{"compound": "Li2TaNbO6", "space_group": "R3", "method": "LDA", "remark": "doubtful: it includes the strain energy of another functional's geometry", "energy of mixing from LiNbO3 and LiTaO3 in the R3c structure [meV/atom]": 1.463}